Calculated properties

Within rev-vdW-DF2, S absorbed interstitially just under the Si-terminated NiSi<sub>2</sub>(111) surface (energetically most favourable site up to 2.58 Å into the slab, at 2.0 S atoms per square nanometre) (remark: a host atom moved far off its site; metastable, as a structure with a displaced host atom lies lower) is found to have a lowest of the three S normal-mode frequencies in a rigid host of 218 1/cm, a S vib. freq. (fixed host, 2nd highest of 3 modes) of 354 1/cm and a wavenumber ν̃ of the highest of three localised sulfur vibrations in a static lattice of 363 1/cm. Within rev-vdW-DF2, an interstitial S atom beneath the Pd(111) surface (areal sulfur concentration 1.7 nm⁻², lowest-energy configuration with the atom 2.15–4.3 Å below the surface) is found to have a lowest of the three S normal-mode frequencies in a rigid host of 385 1/cm, a S vib. freq. (fixed host, 2nd highest of 3 modes) of 386 1/cm and a wavenumber ν̃ of the highest of three localised sulfur vibrations in a static lattice of 436 1/cm.